We ran harmonic transition-state theory on r²SCAN+rVV10//rev-vdW-DF2 on the reaction Ru(tmm)(CO)3* + O* → Ru(CO)3* + CH2C(CH2)CH2O* on Ru(0001) precovered with 10.1 O per nm² (1.59 nm² cell, tmm: trimethylenemethane) (remark: the same calculation in rev-vdW-DF2 missed its lab check on clean surfaces' barriers; the barrier may be far too high, as the path may not begin at the reactant's lowest pose; the barrier may be too low, as DFT didn't follow the whole path; DFT didn't follow the whole path; may be too fast, as any rise to the separated fragments isn't counted) and found that its lg(kf/s⁻¹) at 200 °C, site-normalised, unit coverages is -12.6, its lg(kf/s⁻¹) at 300 °C, site-normalised, unit coverages is -8.1 and its lg(kf/s⁻¹) at 400 °C, site-normalised, unit coverages is -5.0.

When *MoO(C2H5)Cl2 + *H → *MoOCl2 + *C2H6 on Mo(110) is calculated with harmonic transition-state theory on RPBE//rev-vdW-DF2 (remark: the saddle is only one stage's, and another may be higher; DFT didn't follow the whole path), the lg(kf/s⁻¹) at 200 °C, site-normalised, unit coverages is -1.5, the lg(kf/s⁻¹) at 300 °C, site-normalised, unit coverages is 1.0, the lg(kf/s⁻¹) at 400 °C, site-normalised, unit coverages is 2.8 and the log10 of the reverse reaction rate per site in s⁻¹ at unit coverages and 300 °C is -0.4.

When the reaction Rh(MeCp)* → Rh(cyclo[C(CH2)CHCHCHCH])* + H* on Rh(211) is calculated with harmonic transition-state theory on RPBE//rev-vdW-DF2, the log10(kf/s⁻¹) at 200 °C is 7.2, the log10(kf/s⁻¹) at 300 °C is 8.2, the log10(kf/s⁻¹) at 400 °C is 9.0 and the log10 of the reverse reaction rate per site in s⁻¹ at unit coverages and 300 °C is 6.7.

We ran harmonic transition-state theory on RPBE//rev-vdW-DF2 on the reaction Ti(N(CH3)2)* + H* → Ti* + HN(CH3)2* on Si/Ti-terminated C54-TiSi2(131) (axes a < b < c) and found that its lg(kf/s⁻¹) at 200 °C, site-normalised, unit coverages is -0.5, its lg(kf/s⁻¹) at 300 °C, site-normalised, unit coverages is 1.9, its lg(kf/s⁻¹) at 400 °C, site-normalised, unit coverages is 3.5 and its log10 of the reverse reaction rate per site in s⁻¹ at unit coverages and 300 °C is 4.9.

When *CF2 → *CF + *F over Ir(211) is calculated with harmonic transition-state theory on r²SCAN+rVV10//rev-vdW-DF2 (remark: the same calculation in rev-vdW-DF2 missed its lab check on barriers), the log10(kf/s⁻¹) at 200 °C is 5.6, the log10(kf/s⁻¹) at 300 °C is 6.8, the log10(kf/s⁻¹) at 400 °C is 7.7 and the log10 of the reverse reaction rate per site in s⁻¹ at unit coverages and 300 °C is 0.4.